Calculated properties

1. unsupported 6-cation-layer ZrO₂ (110) slab cleaved from the tetragonal P42/nmc phase, indexed on a 3.6 × 3.6 × 5.2 Å cell, with 2 HF taken up on each face per 26 Å² cell: r2SCAN on r2SCAN+rVV10 geometries (remark: not checked against measurements; the bare film is only metastable; it may have no barrier to the lower form; only metastable) energy change from the bare film (per HF taken up, negative if favorable) -2.441 eV
2. low-quartz SiO₂ (0001) surface covered with geminal silanols at 9.7 OH groups per nm², etch step (*O)SiF3 + CH3F(g) → *OCH3 + SiF4(g) (CH3F breaking the last Si-O back bond; once the site has reacted with 1 HF), 1.44 nm² cell: RPBE//r2SCAN+rVV10 (remark: not checked against measurements; a better way to the gas may need less; other bonds change too) desorption energy of the gaseous product -0.09 eV
3. orthorhombic Si₂N₂O (disilicon dinitride oxide) [Cmc2₁], substitutional Mn on the Si site, net spin 2 μB at charge +1 and 3 μB at charge 0: HISS (remark: such values missed their lab check) relaxation energy (charge +1, from the geometry of charge 0) 1.02 eV, Huang Rhys factor (charge +1, from the geometry of charge 0) 18, effective phonon energy (charge +1, along the +1/0 configuration coordinate) 49 meV, relaxation energy (charge 0, from the geometry of charge +1) 1.10 eV, Huang Rhys factor (charge 0, from the geometry of charge +1) 19, effective phonon energy (charge 0, along the +1/0 configuration coordinate) 50 meV
4. cubic ordered AlSb₀.₇₅As₀.₂₅ [P4̄3m], substitutional Ru on the Al site, an ordered alloy, with the pure elements as reservoirs: rev-vdW-DF2 with HSE06 band edges (remark: not checked against measurements) formation energy with Fermi level in mid gap 2.50 eV, most stable charge with Fermi level in mid gap 0.00 e
5. CH₃CCH₃ on Al-terminated NiAl(100): rev-vdW-DF2 (remark: this method missed its lab check) formation energy (against CH4(g) and H2(g)) 1.55 eV
6. Si(SiH₃)₃–Br + HF reaction in water (Si–Br cleavage, cluster model of Si following a halogen etch), 1 further explicit water, etchant at 1 mol/L, associative path: DLPNO-CCSD(T)/CBS//B3LYP-D4 plus ωB97M-V/SMD solvation (remark: this method missed its lab check) Gibbs energy barrier at 25 °C (largest rise from the reactants or any minimum reached first) 50.3 kJ/mol, log10 of the Eyring rate per bond in s⁻¹ (25 °C, 1 mol/L of etchant) 4.0
7. otherwise uncovered (101̄0) surface of Al₀.₅Ga₀.₅N, reaction CH3* + H* → CH4(g) (recombinative desorption) at two bonded surface atoms (Ga-CH3 and N-H), 1.27 nm² cell: r2SCAN+rVV10 (remark: this method missed its lab check on barriers; one random arrangement of the alloy) activation barrier 2.36 eV, reverse barrier (from the adsorbed products) 1.01 eV
8. the sublimation 1/2 Os2(C5H4Me)2(CO)4(s) → OsC8H7O2(g), molecular crystal, space group P21/c, 2 formula units per primitive cell, hypothetical packing copied from the Ru analogue: rev-vdW-DF2 (remark: this method missed its lab check on differences between like compounds; this functional's sublimation energies depend on the pseudopotentials) static sublimation energy (no vibrations) 211.5 kJ/mol, sublimation enthalpy at 298 K 206.2 kJ/mol
9. amorphous indium gallium zinc oxide with an atomic ratio of In:Ga:Zn = 5:1:3, O atom (bonded to 3 In and 1 Zn; 3.65 Å from the defect) at interstitial H (charge -1; as H on metal; nearest metals Zn at 1.7 Å, Zn at 1.9 Å, In at 2.3 Å, Ga at 2.4 Å and Zn at 3.1 Å): HSE06 on r2SCAN geometries (remark: such values missed their lab check; a learned potential made the glass; usually not the lowest form at this charge; the sign means little, as η is near 1) quadrupole coupling C_Q of ¹⁷O 2.17 MHz
10. Ti2AlC [P63/mmc], Na migration by the vacancy mechanism, on Al's site, paired with a vacancy of Al: optB86b-vdW on r2SCAN geometries (remark: the same calculation in r2SCAN missed its lab check; a structure wasn't relaxed in its final electronic state) activation energy of diffusion at a fixed vacancy concentration 0.71 eV
11. amorphous indium gallium zinc oxide with an atomic ratio of In:Ga:Zn = 3:2:1, Ga atom (bonded to 5 O; 3.53 Å from the defect) at an O vacancy with one H 3.5 Å away (charge -1; as H on metal; the missing O was bonded to 1 Ga and 3 Zn; the metals nearest to the vacant site are Zn at 1.5 Å, Ga at 1.7 Å, Zn at 2.0 Å, In at 3.3 Å and Ga at 3.5 Å): r2SCAN (remark: such values missed their lab check; a learned potential made the glass; metals trap two of the electrons, and in HSE06 such forms are almost never as stable as charge +1) quadrupole coupling C_Q of ⁷¹Ga -6.4 MHz, field-gradient asymmetry η 0.27
12. fluorinated monoclinic HfO2(-111), with 18.3 F per nm², recoil ejection of HfF from the surface, kick along the outward normal to the group HfF as a whole, which has 3 Hf-O and 4 Hf-F bonds to the surface and whose Hf lies 1.78 Å below the highest atom, 1.31 nm² cell at 0 K: r2SCAN mean Bader charge of the O bonded to it (before the kick) -1.28 e
13. zincblende Al₀.₇₅Sc₀.₂₅N with 2.08% of the anion sites occupied by As, stress-free, one quasi-random Al36Sc12N47As cell: LDA (remark: not checked against measurements) lattice constant a 4.481 Å
14. zinc-blende gallium antimonide [F4̄3m], substitutional W on the Ga site, charge +1, 2 unpaired electrons, no free-carrier scattering: r2SCAN + T-matrix and Boltzmann transport (remark: this method missed its lab check on dopants that give free carriers; the defect's scattering is probably a little low; leaves out scattering by the defect's spin or reorientation) threshold defect concentration (lowering the lattice thermal conductivity at 300 K by 10%) 8.1e+18 cm⁻³, threshold defect concentration (lowering the lattice thermal conductivity at 300 K by 50%) 1.2e+20 cm⁻³
15. In3AlAs4 [P-43m], Re on In's site, an ordered alloy: HSE06 zero phonon line (hole capture at charge 0) 0.54 eV, relaxation energy (hole capture at charge 0) 0.08 eV, emission peak if radiative (hole capture at charge 0) 0.47 eV, emission width at 300 K (hole capture at charge 0) 0.15 eV
16. gaseous Ir(CO)3(NO), name: tricarbonyl(nitrosyl)iridium: binary-encounter-Bethe (BEB) theory on G0W0 levels//ωB97X-D3(BJ) (remark: not checked against measurements) total electron-impact ionization cross section at 10 eV 0.328 Å², total electron-impact ionization cross section at 12 eV 1.20 Å², total electron-impact ionization cross section at 15 eV 2.61 Å², total electron-impact ionization cross section at 20 eV 5.62 Å², total electron-impact ionization cross section at 30 eV 11.1 Å², total electron-impact ionization cross section at 50 eV 16.2 Å²
17. single C atom adsorbed on Ag(110): r2SCAN+rVV10 distance to the nearest Ag atom (at the easiest hop's saddle) 2.12 Å, height above the clean surface's outermost atom (at the easiest hop's saddle) 0.42 Å, Bader charge (at the easiest hop's saddle) -0.63 e, magnitude of its Hirshfeld spin moment (at the easiest hop's saddle) 0.00 μB
18. bulk MgF2 [P42/mnm], etch reaction MgF2(s) + THF(g) → MgF2(THF)(g): ωB97M-V//r2SCAN+rVV10 (remark: only r2SCAN+rVV10 has a lab check's verdict) overall reaction energy per atom removed 2.89 eV
19. rutile GeO2 [P42/mnm], Ga on Ge's site next to Si on Ge's site, charge +1, spin 1, about Cs symmetry, nucleus: Ga with 6 O at 1.87 to 2.10 Å, part of the defect, 2.1 Å from the atom with the most spin: HSE06 (remark: the isotropic part lacks core polarization) isotropic ⁶⁹Ga hyperfine coupling a -29.8 MHz, axial ⁶⁹Ga hyperfine coupling b (A∥ = a + 2b) -0.80 MHz
20. wurtzite gallium nitride, Ca-vacancy pair (Ca_Ga–V_Ga), net spin 1 μB at charge +1 and 0 μB at charge 0: r2SCAN + one-dimensional multiphonon theory with HSE06 coupling (remark: the same atoms are lower as another defect; other routes probably dominate; such values missed their lab check badly, and real capture can be far faster) direct multiphonon capture cross-section at 300 K (electron capture at charge +1) 1.2e-24 cm²
21. Si(100)-(2×1), with one NH2 and one H on each dimer, and every NH2 on the same side of the row, etch step (*Si)2(*SiH)Si(NH2) + HF(g) + H2O(g) → (*Si)(*SiH)SiF(NH2) + *SiH + H2O(g) (HF breaking the Si-Si back bond, with H2O as the proton's relay), 1.18 nm² cell: r2SCAN+rVV10 (remark: this method missed its lab check on barriers) activation barrier (from the adsorbed state) 2.08 eV
22. adsorbed SiH₂Cl₂ on the Si-terminated (110) surface of Mo₃Si at a preadsorbed Si coverage of 8.9 atoms nm⁻², 1.35 nm² cell: rev-vdW-DF2 net Bader charge on the adsorbate -0.04 e, work function change on adsorption -0.05 eV, highest harmonic wavenumber of the adsorbate 2211 cm-1
23. MgAl2O4 spinel [Fd-3m], interstitial Pt: DD-RSH-CAM (remark: a lower state may be missing; this method missed its lab check on levels) emission width at 300 K (electron capture at charge +2) 1.06 eV
24. 15.8 O atoms per nm² between two CsCl-type IrAl(110) crystals, listed from the bottom up, close-packed rows parallel: PBEsol with spin–orbit coupling + Landauer transport (remark: the same calculation in r2SCAN missed its lab check on sharp joins of pure metals; an idealized interface; a lower structure may exist) specific resistance 106 fΩ m², mean electron reflection probability 97.0 %, Landauer conductance per area 0.009162 ×10¹⁵ S/m²
25. a-InGaZnO₄ (6.9 OH/nm²), band of the In-O stretch of OH bonded to Al and In (mixed with the skeletal bend at Al bonded to two C and two O; one mode per cell) at the reacting site after the step O-H* + AlMe3 → O-AlMe2* + CH4, 1.2 nm² cell: rev-vdW-DF2 (remark: such values missed their lab check in r2SCAN+rVV10; one small patch, and a learned potential made the glass; the product may have lower forms) harmonic wavenumber 348 cm-1
26. bilayer of GaSe-type GaInTe2 (Te-In-Ga-Te from the bottom) on GaSe-type GaInTe2 (Te-Ga-In-Te from the bottom) sliding from AbbA BccB to AbbA CaaC stacking, sites lettered from the bottom, anions in capitals: r2SCAN+rVV10 (remark: not checked against measurements) energy of a shear domain wall (Frenkel-Kontorova model) 0.647 eV/nm, energy of a tensile domain wall (Frenkel-Kontorova model) 1.062 eV/nm, width of a tensile domain wall (Frenkel-Kontorova model) 6.48 nm
27. cubic PtAl₂ (platinum dialuminide) [Fm3̄m], fluorite-type structure, in tension along [211], other stresses relaxed: r2SCAN (remark: not checked against measurements; approximate; only a few wavevectors were tested) true stress at the first instability (by a soft phonon) 7.43 GPa, engineering tensile strain at the first instability 7.1 %
28. Aurivillius-phase strontium bismuth tantalate [Cmc2₁], substitutional Cu on the Bi site: G0W0@r2SCAN + r2SCAN relaxation energies (remark: less sure for a partly filled d or f shell; the host's gap is unsure; not converged with the cell's size; not checked against measurements) transition level above valence band (0/-1) 1.59 eV
29. the aqueous cleavage of the Ti-O bond of TiF3-OTi(OH)3 (a cluster model of TiO2) by acid hydrolysis with H3O⁺, 3 further explicit waters, etchant at 1 mol/L, hydrolysis: r2SCAN-D4/SMD//B3LYP-D4 (remark: this method missed its lab check; the metal has fewer neighbors than in many solids, so may react far more easily than its film; the metal may hold too few waters; ωB97M-V's barriers on metals are below measured ones; forms with a further bridge, which can be much lower, were left out) Gibbs energy barrier at 25 °C (largest rise from the reactants or any minimum reached first) 62.0 kJ/mol, log10 of the Eyring rate per bond in s⁻¹ (25 °C, 1 mol/L of etchant) 1.9
30. NH₃ adsorbed on Ru(101̄5) precovered with 1.2 dmpd per nm², 1.69 nm² cell, dmpd: 2,4-dimethylpentadienyl: RPBE//rev-vdW-DF2 (remark: the same calculation in rev-vdW-DF2 missed its lab check on clean surfaces) adsorption energy (negative if bound) -0.73 eV
31. Ta [P42/mnm], Cr migration by the interstitial mechanism: PBEsol on r2SCAN geometries (remark: not checked against measurements) solution energy at the highest saddle (against bulk Cr) 3.66 eV
32. the third transition state in the aqueous cleavage of the Si-N bond of Si(NHSiH3)(NH2)2-NHSiH3 (a cluster model of silicon nitride) by HF with HCl, 3 further explicit waters, etchant at 1 mol/L, its parts already together, associative path; at this point: 2 H transfers: ωB97M-V/SMD//B3LYP-D4 Si-N Wiberg bond order (bond to the leaving group) 0.55, intrinsic atomic orbital charge on the central Si 1.75 e, intrinsic atomic orbital charge on the leaving N -1.05 e